Compound, Space group, Method, Remark, top zone-centre optical mode [cm-1]
CuC4N6, P42/mnm, PET-OMat-S+D3(BJ) (machine-learned potential), without LO-TO splitting, 2317
KInS, "Cmcm, no. 63", PET-MAD-S 1.6 (machine-learned potential), without LO-TO splitting, 276
Sc2Cu2Sn, "P4/mbm, no. 127", PET-MAD-S 1.6 (machine-learned potential), without LO-TO splitting, 245
HgBe2Te3, Imm2, SG4, without LO-TO splitting, 469